First-principles data

Q: What does r2SCAN meta-GGA give for layered hexagonal (held flat) GaN with Mg on 4.17% of the cation sites and Sn on 4.17% of the cation sites (stress-free, one quasi-random Ga44Mg2Sn2N48 cell) (remark: not checked against measurements)?
A: The energy relative to the wurtzite phase is 456.3 meV per formula unit.

Q: What does r2SCAN meta-GGA give for B3-type AlN with cation-site occupancies of 4.17% In and 4.17% Gd (fully relaxed, single Al44In2Gd2N48 SQS) (remark: not checked against measurements)?
A: The energy relative to the wurtzite phase is 48.3 meV per formula unit.

Task: estimate the r2SCAN+rVV10 result for B3-type AlN with cation-site occupancies of 4.17% Be and 4.17% Si (fully relaxed, single Al44Be2Si2N48 SQS) (remark: not checked against measurements).
Answer: energy relative to the wurtzite phase 51.7 meV per formula unit

Q: What does r2SCAN meta-GGA give for layered hexagonal (held flat) AlN with B on 4.17% of the cation sites and Gd on 4.17% of the cation sites (stress-free, one quasi-random Al44B2Gd2N48 cell) (remark: not checked against measurements)?
A: The energy relative to the wurtzite phase is 281.6 meV per formula unit.

Q: What does r2SCAN meta-GGA give for B3-type ZnO with cation-site occupancies of 8.33% Li and 8.33% Sc (fully relaxed, single Zn40Li4Sc4O48 SQS) (remark: not checked against measurements)?
A: The energy relative to the wurtzite phase is 12.9 meV per formula unit.

Q: What does DFT-LDA give for zinc blende ZnO with Li on 25% of the cation sites and Al on 25% of the cation sites (stress-free, one quasi-random Zn24Li12Al12O48 cell) (remark: not checked against measurements)?
A: The energy relative to the wurtzite phase is 7.7 meV per formula unit.

Task: estimate the r2SCAN+rVV10 result for (Be, Hf) co-doped layered hexagonal GaN with 16.7% Be and 16.7% Hf on the cation sites, layers held flat (fully relaxed, single Ga32Be8Hf8N48 SQS) (remark: not checked against measurements).
Answer: energy relative to the wurtzite phase 295.0 meV per formula unit

Q: What does DFT (PBEsol) give for (Na, Al) co-doped layered hexagonal ZnO with 4.17% Na and 4.17% Al on the cation sites, layers held flat (fully relaxed, single Zn44Na2Al2O48 SQS) (remark: not checked against measurements)?
A: The energy relative to the wurtzite phase is 108.1 meV per formula unit.

Q: What does DFT (PBEsol) give for B3-type AlN with cation-site occupancies of 4.17% Ca and 4.17% Sn (fully relaxed, single Al44Ca2Sn2N48 SQS) (remark: not checked against measurements)?
A: The energy relative to the wurtzite phase is 56.3 meV per formula unit.

Task: estimate the DFT (PBEsol) result for layered hexagonal (held flat) BeO with Zn on 16.7% of the cation sites (stress-free, one quasi-random Be40Zn8O48 cell) (remark: not checked against measurements).
Answer: energy relative to the wurtzite phase 266.7 meV per formula unit

Task: estimate the DFT-LDA result for zinc blende GaN with Ca on 16.7% of the cation sites and Sn on 16.7% of the cation sites (stress-free, one quasi-random Ga32Ca8Sn8N48 cell) (remark: not checked against measurements).
Answer: energy relative to the wurtzite phase 21.0 meV per formula unit

Q: What does HSE06 on r2SCAN+rVV10 geometries give for nonpolar layered hexagonal AlN in which the layers are held flat and yttrium substitutes for 8.33% of the cations by filling neighboring basal layers in sequence (no applied stress or strain, modeled with an Al44Y4N48 cell) (remark: not checked against measurements)?
A: The energy relative to the wurtzite phase is 218.0 meV per formula unit.